DFT results

non-crystalline SiO2 with 4.1 surface OH groups per square nanometer, reaction O-H* + Mo(PhEt)2 → O-Mo(PhEt)(PhEt·H)* (Mo(PhEt)2 = bis(ethylbenzene)molybdenum), supercell area 1.45 nm², p_gas = 10 Pa / transition-state theory on r²SCAN+rVV10 (remark: this method missed its lab check on sticking probabilities; a lower path may exist; an approximate top, which may be no true saddle; one patch of a glass that a learned potential made; the product can fall back, so it assumes a further step that takes 1 s; the slab has a lower form) / log10 of the site-normalized net reaction rate in s⁻¹ at 150 °C, with competing channels neglected: -3.3 / log10 of the site-normalized net reaction rate in s⁻¹ at 250 °C, with competing channels neglected: -5.6 / log10 of the site-normalized net reaction rate in s⁻¹ at 350 °C, with competing channels neglected: -7.2 / log10 of the site-normalized net reaction rate in s⁻¹ at 450 °C, with competing channels neglected: -8.4
gas-phase dissociative ionization e⁻ + ZrCpH3 → ZrCpH2⁺ + H + 2 e⁻ / PBE0-D3(BJ)//ωB97X-D3(BJ) (remark: not checked against measurements) / thermochemical threshold Eth(0 K): 9.20 eV
first intermediate in the aqueous cleavage of the B-O bond of B(OH)2-OSi(OH)3 (a cluster model of borosilicate glass) by water (helped by NH4⁺), 3 further explicit waters, etchant at 1 mol/L, associative path; at this point: adduct / B3LYP-D4/C-PCM / B–O_LG distance (LG: leaving group): 1.445 Å
low-density non-crystalline InGaZnO4 (mass density 4.75 g/cm³), In atom (bonded to 5 O at 2.08 to 2.18 Å), defect-free quenched configuration #8 / HSE06 on r²SCAN geometries (remark: such values missed their lab check, which had only other elements; a learned potential made the glass) / quadrupole coupling constant C_Q of ¹¹⁵In: -157 MHz
wurtzite AlN with B on 2.08% of the cation sites, stress-free, one quasi-random Al47BN48 cell / DFT-PBEsol (remark: the same calculation in r2SCAN+rVV10 missed its lab check) / piezoelectric coupling coefficient kt^2: 7.3 %
Ru(Me-amd)2(CO)2 adsorbed on Ru(0001) precovered with 12.6 Si per nm², 1.59 nm² cell, Me-amd: N,N'-dimethylacetamidinate / RPBE//rev-vdW-DF2 (remark: the same calculation in rev-vdW-DF2 missed its lab check on clean surfaces; the surface itself rearranges; an adsorbed state may be short-lived; the layer has a lower arrangement that the search missed; the search may have missed a lower arrangement of the layer; it binds differently on the clean surface) / change in E_ads with respect to the pristine surface (positive = less strongly bound): 0.62 eV
Ru occupying Si sites at the (011) twin plane in C54 TiSi2, 0.88 nm⁻² solute, setting a < b < c / DFT-PBEsol (remark: not checked against measurements) / segregation energy at the most favourable site relative to the corresponding bulk TiSi2 site, negative if bound: -0.58 eV
Si(100)-(2×1) with H-Si-Si-H surface dimers (one H per dimer atom), reaction Si-H* + TiI4 → Si-TiI3* + HI, slab cell with a surface area of 1.18 nm² / optB88-vdW//r²SCAN+rVV10 (remark: not checked against measurements) / reaction energy with the products still adsorbed, referenced to the separated reactants: 0.59 eV / ΔEr for non-interacting reactants going to non-interacting products: 0.93 eV / gaseous product desorption energy: 0.34 eV
clean (100)-oriented tungsten surface, one impact of a neutral 8 eV He atom, incident along the normal, on a line that passes 1.41 Å from W at the top and 1.74 Å from W at the top, slab at 0 K / r²SCAN molecular dynamics (remark: the total energy wasn't well conserved; one trajectory, not a mean) / maximum recoil energy of any W target atom: 0.30 eV
bare Ru(0001) surface versus a methylated amorphous SiO2 surface used to model SiOCH, with 2.8 Si-CH3 and 1.4 OH per nm², initial uptake of dicarbonyl(cyclopentadienyl)(ethyl)ruthenium with no inhibitor, precursor pressure at the surface 10 Pa / transition-state theory on optB88-vdW//r²SCAN+rVV10 (no better than guessing on published processes) (remark: r2SCAN+rVV10 missed its lab check on sticking probabilities; first steps on ideal surfaces, not a film's selectivity; one patch of a glass that a learned potential made; the slab may have a lower form; this approach missed its lab check on selectivity; uptake on Ru(0001) may be too high) / log10 uptake rate on Ru(0001) minus log10 uptake rate on SiOCH at 150 °C: 11.5 / log10 uptake rate on Ru(0001) minus log10 uptake rate on SiOCH at 250 °C: 9.4 / log10 uptake rate on Ru(0001) minus log10 uptake rate on SiOCH at 350 °C: 8.1
a-In-Zn-O (cation ratio In:Zn = 1:1), In atom (bonded to 5 O; to 6 O without the defect; 2.61 Å from the defect) at an O vacancy (charge 0; the missing O was bonded to 2 In and 3 Zn; nearest metals Zn at 1.7 Å, In at 2.0 Å, Zn at 2.2 Å, Zn at 2.6 Å and In at 2.6 Å) / DFT-r2SCAN (remark: such values missed their lab check, which had only other elements; a learned potential made the glass) / quadrupole coupling constant C_Q of ¹¹⁵In: 147 MHz / EFG asymmetry parameter η: 0.39
the aqueous cleavage of the As-O bond of As(OH)2-OAs(OH)2 (a cluster model of the native oxide of a III-V compound of As) by OH⁻, 3 further explicit waters, etchant at 1 mol/L, associative path / r²SCAN-D4/SMD//B3LYP-D4 (remark: this method missed its lab check) / maximum Gibbs energy rise from the reactants or any minimum to a later transition state at 25 °C: 57.6 kJ/mol / log10 k (Eyring, per bond, k in s⁻¹, 25 °C, 1 M etchant): 2.7
zinc-blende GaAs (F-43m), Bi on Ga's site, neutral / DFT-HSE06 (remark: from a small supercell, whose images affect the defect strongly) / isotropic on-site force constant of Bi: 9.8 eV/Å²
interstitial O in amorphous In-Ga oxide (In:Ga = 2:1), charge 0, as a peroxide ion, with O bonded to Ga at 2.03 Å, In at 2.17 Å, In at 2.58 Å, and O bonded to Ga at 2.13 Å, In at 2.23 Å / DFT-r2SCAN (remark: a learned potential made the glass) / r(O–O): 1.480 Å / highest local vibrational mode frequency of the defect (harmonic, frozen host): 889 cm-1 / average partial charge of that oxygen from Bader analysis: -0.72 e
monoclinic HfZrO4 (No. 7), point defect Fe_i, ordered phase of the alloy, lowest-energy point on the hopping path / DFT-HSE06 (remark: a rival form or path lies close; the supercell may bias an open shell's anisotropy; not checked against measurements) / lowest eigenvalue of the elastic dipole tensor in charge state 0 (positive for lattice expansion): 12.7 eV / median of the three elastic dipole tensor eigenvalues for the defect with charge 0 (positive when the crystal tends to expand): 14.2 eV / P1 in the 0 charge state (elastic dipole principal values ordered P1 ≥ P2 ≥ P3, positive for dilatation of the crystal): 15.9 eV
metal-insulator-metal stack (amorphous Al2O3, TiN(001) electrodes, O excess of 5.2 atoms/nm²), Al atom (bonded to 5 O at 1.78 to 2.09 Å; 2.1 Å from the defect's centre; 3.8 Å into the amorphous Al2O3 from the electrode's outer plane) at interstitial H (2.5 Å into the amorphous Al2O3 from the electrode's outer plane) in a stack / r²SCAN ΔSCF (remark: atoms' shifts narrowly missed their lab check; one small model of the interface; the stack has a lower, rebuilt form; the frozen core made Al's shifts 12% off in test molecules) / XPS binding-energy shift of Al 2p from the same atom's defect-free value: 0.82 eV